cubic SrN2O6(111)/rhombohedral Bi2Se3(0001) stack by r2SCAN+rVV10 => W_sep 0.163 J/m2, minimum interfacial distance 3.14 Å, potential step due to the interface dipole 0.163 eV
trigonal TiSe2(0001)/NiAs-type RhTe(10-11) stack by r2SCAN+rVV10 => W_sep 0.396 J/m2, minimum interfacial distance 2.46 Å, contact potential 0.772 eV
cubic Fe(100)/tetragonal NbPd3(001) stack by r2SCAN+rVV10 => W_sep 5.18 J/m2, minimum interfacial distance 2.63 Å, contact potential -0.816 eV
bcc V(110)/tetragonal Fe2B(211) stack by r2SCAN+rVV10 => W_sep 5.86 J/m2, minimum interfacial distance 2.12 Å, contact potential 0.272 eV
P63/mmc V2AlC(0001) on I4/mmm Pa(110) by r2SCAN+rVV10 => W_sep 4.39 J/m2, minimum interfacial distance 2.54 Å, contact potential 1.43 eV
rhombohedral Ba2PCl(0001)/cubic GaAs(111)B stack by r2SCAN+rVV10 => W_sep 0.286 J/m2, minimum interfacial distance 2.39 Å, potential step due to the interface dipole -0.841 eV
bcc V(110)/pyrochlore Ca2Nb2O7(110) stack by r2SCAN+rVV10 (remark: this method failed a lab check: work of separation) => W_sep 2.24 J/m2
hexagonal Re(0001)/rhombohedral RbLaO2(0001) stack by r2SCAN+rVV10 (remark: this method failed a lab check: work of separation) => W_sep 0.454 J/m2
monoclinic LaTaO4(001)/orthorhombic AlGaN2(100) [wurtzite (11-20)] stack by r2SCAN+rVV10 => W_sep 1.59 J/m2, minimum interfacial distance 1.78 Å, potential step due to the interface dipole -0.805 eV
Fm-3m Au(111) on Pnma SnSe(100) by r2SCAN+rVV10 (remark: this method failed a lab check: work of separation) => W_sep 0.913 J/m2
cubic Mo3Ge(110)/fcc Au(110) stack by r2SCAN+rVV10 => W_sep 4.19 J/m2, minimum interfacial distance 2.66 Å, contact potential -1.09 eV
hexagonal Ti2InN(0001)/cubic Ge(111) stack by r2SCAN+rVV10 (remark: this method failed a lab check: work of separation) => W_sep 3.27 J/m2
P63/mmc Re(0001) on Fm-3m Li2Se(111) by r2SCAN+rVV10 (remark: this method failed a lab check: work of separation) => W_sep 0.865 J/m2
fcc Au(100)/cubic CsPbBr3(100) stack by r2SCAN+rVV10 (remark: this method failed a lab check: work of separation) => W_sep 0.661 J/m2
rhombohedral YOF(0001)/chalcopyrite-type CuPN2(110) stack by r2SCAN+rVV10 => W_sep 0.668 J/m2, minimum interfacial distance 1.67 Å, potential step due to the interface dipole -0.995 eV
tetragonal ZnGeP2(110)/tetragonal CuGaS2(110) stack by r2SCAN+rVV10 => W_sep 1.71 J/m2, minimum interfacial distance 2.22 Å, potential step due to the interface dipole -0.0209 eV